Computed values

When the reaction [C4H10O2Si]H* + HfCl4 → [C4H10O2Si]HfCl3* + HCl at a full inhibitor layer of butyltrihydroxysilane (bound by Si(nBu)(OH)3 + H* → SiC4H11O2* + H2O; 2.8 per nm²), less one molecule per cell, on amorphous SiO₂ with 4.1 OH/nm² (1.45 nm² slab cell, gas phase at 10 Pa) is calculated with transition-state theory on optB88-vdW//r²SCAN+rVV10 (remark: not checked against measurements; one patch of a glass that a learned potential made; the slab has a lower form; with estimated vibrations), the log10(k/s⁻¹) from the adsorbed state at 250 °C is 7.0.